Simulation summary

crystal & case & method & ¹⁷O hyperfine coupling (Axx + Ayy + Azz)/3 [MHz] & axial component of the ¹⁷O hyperfine tensor, (A∥ − A_iso)/2 [MHz] & nuclear quadrupole coupling constant of ¹⁷O [MHz] & quadrupole asymmetry parameter & Voronoi spin population of the atom [electrons] & atomic s spin population ρs (PAW sphere) [electrons] \\
\hline
low quartz (silica) & complex of Al at the Si position and C at the Si position, charge 0, spin 1/2, about C1 symmetry, nucleus: O with 1 Si at 1.66 Å, with the most spin & hybrid DFT (HSE06) & -39.0 & -135 & -15.7 & 0.46 & 0.929 & 0.012 \\